First-principles data

ordered Cd0.5Zn0.5Se0.5S0.5 (#25), -3% (001) biaxial strain by GGA-PBE (remark: doubtful) -> mean electronic relative permittivity 7.017
AlGa2N3 (#44), (001) in-plane biaxial strain of +1.5%, no out-of-plane cell relaxation by r²SCAN -> mean electronic relative permittivity 5.115, long-wavelength refractive index (mean over directions) 2.262